DFT results

one adsorbed C atom on the bare (100) surface of MgO
functional: transition-state theory on HSE06//r²SCAN+rVV10 with r²SCAN+rVV10's prefactor
remark: the same calculation in r2SCAN+rVV10 missed its lab check on barriers; assumes that the spin changes freely along the path
rate per path of hopping in the easiest direction (25 °C): 2.5e-13 s⁻¹
rate per path of hopping in the easiest direction (100 °C): 2.6e-08 s⁻¹
rate per path of hopping in the easiest direction (250 °C): 0.014 s⁻¹
rate per path of hopping in the easiest direction (400 °C): 21 s⁻¹

N on O's site in amorphous In-Ga oxide (In:Ga = 1:2), at an O site originally bonded to Ga at 1.88 Å, Ga at 1.91 Å, Ga at 1.95 Å, Fermi level at the conduction band minimum, against ½N2 and ½O2
functional: HSE06 (relaxed in HSE06)
remark: a learned potential made the glass; not checked against measurements, and a related check on crystals missed; one site in one model
formation energy (charge +1): 5.48 eV
formation energy (charge 0): 4.38 eV
formation energy (charge -1): 3.25 eV

pyrrole adsorbed on hydroxylated monoclinic ZrO2(-111), with 4.5 bridging OH per nm², non-dissociative adsorption, θ = 0.75 nm⁻²
functional: RPBE-D3//r²SCAN+rVV10
remark: not checked against measurements
adsorption energy (negative if bound): -0.90 eV

IrH(CO)$_4$ + Al(CH$_3$)$_3$ → Ir(CH$_3$)(CO)$_4$ + AlH(CH$_3$)$_2$ (gas-phase ligand exchange)
functional: transition-state theory with Eckart tunneling on PBE0-D3(BJ)//ωB97X-D3(BJ)
remark: not checked against measurements
log10 of the rate constant in cm³ molecule⁻¹ s⁻¹ (100 °C, high-pressure limit): -39.9
log10 of the rate constant in cm³ molecule⁻¹ s⁻¹ (200 °C, high-pressure limit): -34.6
log10 of the rate constant in cm³ molecule⁻¹ s⁻¹ (300 °C, high-pressure limit): -31.1
log10 of the rate constant in cm³ molecule⁻¹ s⁻¹ (400 °C, high-pressure limit): -28.6

Cu(C$_2$H$_3$N$_3$)(OH)(aq) + C$_2$H$_2$N$_3$⁻ = Cu(C$_2$H$_2$N$_3$)$_2$⁻ + H$_2$O, ligand, in any protonation state: 1,2,4-triazole
functional: PBE0-D3(BJ)/SMD//B3LYP-D4 with 12 explicit outer waters
remark: the same calculation in ωB97M-V/SMD missed its lab check; the method's mean absolute error on like measurements is 2.2 log units
log10 of the binding constant at 25 °C: 10.3

a-InGaZnO (In:Ga:Zn = 1:4:1), In atom (with a share of the trapped electrons; neighbours O at 2.09, 2.14, 2.24, 2.31 and 2.59 Å; nearest metal In at 2.82 Å; 3.92 Å from the defect) at interstitial H (charge -1; as a hydroxyl; nearest metals Ga at 2.4 Å, Ga at 2.5 Å, In at 2.6 Å, Ga at 2.7 Å and In at 2.9 Å)
functional: HSE06 on r²SCAN geometries
remark: such values missed their lab check, which had only other elements; a learned potential made the glass; metals trap two of the electrons, and in HSE06 such forms are almost never as stable as charge +1; includes a lasting rearrangement of the glass; the sign means little, as η is near 1
quadrupole coupling C_Q of ¹¹⁵In: 182 MHz
field-gradient asymmetry η: 0.91

Al_Ga-H complex near the a-SiO$_2$/a-InGaZnO$_4$ interface, 6.4 Å into the a-InGaZnO$_4$ from interface 1
functional: HISS
remark: one site in one model; not checked against measurements
passivation reaction energy (negative if exothermic) exchanging atoms with H2 molecules (Fermi level at mid-gap of amorphous InGaZnO4): -2.07 eV

anatase (TiO$_2$), Pt replacing Ti (Pt$_{\mathrm{Ti}}$)
functional: HSE
remark: spin-orbit coupling matters here, and is left out; less sure for a partly filled d or f shell; a charge may not be stable; the host's gap is unsure
transition level above valence band (+3/+2): 0.72 eV
transition level below conduction band (+3/+2): 2.97 eV
transition level above valence band (+2/+1): 1.05 eV
transition level below conduction band (+2/+1): 2.63 eV
transition level above valence band (+1/0): 1.13 eV
transition level below conduction band (+1/0): 2.55 eV

β-Si3N4(0001) with 6.0 NH2 and 6.0 NH per nm², Si atom (bonded to 2 H and 2 I, and to N of the surface) of intact adsorbed SiH2I2, coverage 0.67 per nm²
functional: r²SCAN ΔSCF on r²SCAN+rVV10 geometries
remark: its lab check passed, but had no case like this
core-level Si 2p3/2 binding energy (from the vacuum level of the adsorbate-free surface, calibrated to one measured line): 105.23 eV
core-level Si 2p3/2 binding-energy shift (relative to the substrate's own line): 0.56 eV
initial-state part of the Si 2p3/2 shift (relative to the substrate's own line): 0.70 eV
final-state (screening) part of the Si 2p3/2 shift (relative to the substrate's own line): -0.14 eV

(Mg, Ta) co-doped CaTiO$_3$ perovskite (1 Mg and 2 Ta on Ti sites per 8 f.u.), lowest-energy configuration found, zero stress, space group P1, pseudocubic axes with a ≤ b ≤ c
functional: r²SCAN+rVV10
remark: not checked against measurements; includes local shifts around the defects
mean polar displacement of Ti along a: 0.018 Å
mean polar displacement of Ti along b: 0.010 Å
mean polar displacement of Ti along c: 0.045 Å

O vacancy near the SiO$_2$/Si$_{0.75}$Ge$_{0.25}$(001) interface, with Si$_{0.75}$Ge$_{0.25}$ strained to Si, interface 2, depth 2.1 Å into a-SiO$_2$, 2 silicon neighbors
functional: HSE
remark: one site in one model; one charge is only metastable; this method missed its lab check
transition level above valence band of amorphous SiO2 (+2/0): 2.79 eV
transition level below conduction band of amorphous SiO2 (+2/0): 4.69 eV
transition level above valence band of Si0.75Ge0.25 (+1/0): -2.28 eV
transition level below conduction band of Si0.75Ge0.25 (+1/0): 3.19 eV
transition level above valence band of amorphous SiO2 (+1/0): 1.98 eV
transition level below conduction band of amorphous SiO2 (+1/0): 5.49 eV

α-cristobalite SiO$_2$(101) with single silanols (one OH per surface Si) at 4.9 per nm², reaction O-H* + Hf(NEtMe)4 → O-Hf(NEtMe)3* + HNEtMe (first ligand exchange), cell cross-section 1.63 nm² parallel to the surface
functional: rev-vdW-DF2//r²SCAN+rVV10
remark: r2SCAN+rVV10 missed its lab check on barriers; a barrierless path may exist; a lower path may exist; other bonds change too
reverse barrier (from the adsorbed products): 1.62 eV
overall barrier (largest rise from any state to a later one, desorption included): 0.35 eV

α-Ga$_2$O$_3$, Cu replacing Ga (Cu$_{\mathrm{Ga}}$)
functional: r²SCAN
distance from the Cu atom to its nearest neighbour, O (charge -2): 1.94 Å
displacement of the Cu atom from the lattice site (charge -2): 0.58 Å

Co substituting for Al at the Σ5 (210)[001] symmetric tilt grain boundary in L12 Al3Sc, 0.89 solute atoms per nm²
functional: r²SCAN + Landauer transport
remark: this method missed its lab check on pure metals' clean boundaries; may not be converged
specific resistance added to the clean boundary's: 0.57 fΩ m²
specific resistance: 2.10 fΩ m²
mean electron reflection probability: 54.8 %
Landauer conductance per area: 0.2605 ×10¹⁵ S/m²

SnO2 (P42/mnm) with Cl on 2.08% of the O sites (1.1×10²¹ cm⁻³), periodic array of neutral dopants, at the undoped r2SCAN lattice, site symmetry mm2, no spin-orbit coupling
functional: TASK on r²SCAN geometries
remark: the same calculation in HSE06 missed its lab check; another form is close in energy, and other methods may prefer it
computed change in the band gap (undoped host with as many electrons in jellium): -0.021 eV
rise of the absorption edge (undoped host with as many electrons in jellium): 1.390 eV
optical effective mass (undoped host with as many electrons in jellium): 0.412 m_e
unscreened plasma energy (undoped host with as many electrons in jellium): 1.96 eV

amorphous InGaZnO$_4$ with a surface OH concentration of 6.9 per nm², reaction O-SnMe3* + H2O → O-SnMe2(OH)* + CH4 (co-reactant's ligand exchange; following O-H* + SnMe4 → O-SnMe3* + CH4; the grafted Sn is bonded to one O of the surface), cell cross-section 1.16 nm² parallel to the surface
functional: r²SCAN+rVV10
remark: one patch of a glass that a learned potential made
length of the new Sn-O bond in the product: 1.98 Å